Calculated properties

Rb2Ag2TiSe4 (space group C222) was studied in HSE06, where its computed band-gap energy equals 2.24 eV.